## pristine TiN(100), hydridodimethylaluminium adsorbed on a full inhibitor layer of aniline (bound by aniline → C6H6N* + ½ H2; 4.5 per nm²), 1.78 nm² supercell
r2SCAN+rVV10 results
smallest separation between an Al atom of the molecule and an C atom of an inhibitor: 2.48 Å
height of the precursor's Al relative to the undisturbed layer's topmost non-H atom: 2.0 Å
Bader charge of the adsorbate: -0.01 e